Calculated properties

We ran r²SCAN+rVV10 on BaBi₂Ga (I4/mmm, No. 139) and found that its shear modulus of elasticity is 11 GPa and its Young's modulus E is 30 GPa.

When BiMoO₄ (P1̄, No. 2) is calculated with DFT-r2SCAN, the shear modulus of elasticity is 47 GPa and the Young's modulus E is 117 GPa.

When SrLaCuSi3 (Fmmm) is calculated with DFT-r2SCAN, the shear modulus of elasticity is 59 GPa and the Young's modulus E is 142 GPa.

When BaLa₂O₅Pd (P4/mbm, No. 127) is calculated with r²SCAN+rVV10, the shear modulus of elasticity is 54 GPa and the Young's modulus E is 143 GPa.

We ran DFT-r2SCAN on Au₂Mg₇Pt₂ (I4/mmm, No. 139) and found that its shear modulus of elasticity is 32 GPa and its Young's modulus E is 85 GPa.

We ran DFT-r2SCAN on Ru₃YZr₂ (P4/mmm, No. 123) and found that its shear modulus of elasticity is 77 GPa and its Young's modulus E is 199 GPa.

We ran DFT-r2SCAN on Co3Zn5 (Cmmm) and found that its shear modulus of elasticity is 56 GPa and its Young's modulus E is 147 GPa.

We ran DFT-r2SCAN on C₂Nb₂V (C2/m, No. 12) and found that its shear modulus of elasticity is 139 GPa and its Young's modulus E is 347 GPa.

We ran DFT-r2SCAN on NbO₅P (Cc, No. 9) and found that its shear modulus of elasticity is 47 GPa and its Young's modulus E is 114 GPa.

When AgGaTe₃Zn (C222₁, No. 20) is calculated with DFT-r2SCAN, the shear modulus of elasticity is 20 GPa and the Young's modulus E is 53 GPa.

We ran r²SCAN+U on GdK₂O₈RbV₂ (P3̄m1, No. 164) and found that its shear modulus of elasticity is 28 GPa and its Young's modulus E is 71 GPa.

When CuGeZr₄ (I422, No. 97) is calculated with DFT-r2SCAN, the shear modulus of elasticity is 42 GPa and the Young's modulus E is 112 GPa.